Computed values

compound & case & method & remark & result \\
\hline
C_O point defect close to the interface of amorphous Al₂O₃ on amorphous In₃GaZn₂O₈ & z = 5.3 Å into amorphous In₃GaZn₂O₈, with z = 0 at interface 1 & HISS & one site in one model; one charge is only metastable; the glass itself may hold the carrier; includes a wider rearrangement of the stack; an unsure charge correction; the same calculation in HSE06 missed its lab check & +6/+4 CTL referenced to the VBM of amorphous In₃GaZn₂O₈ 3.21 eV \\
Ga_Hf point defect close to the interface of amorphous HfO₂ on amorphous In₃GaZn₂O₈ & 6-coordinated site (all O) in amorphous HfO₂, 5.8 Å away from interface 2 & HISS & one site in one model; involves a charge at which the stack's own anions bond to each other; the same calculation in HSE06 missed its lab check & +1/-1 CTL referenced to the VBM of amorphous In₃GaZn₂O₈ 1.82 eV \\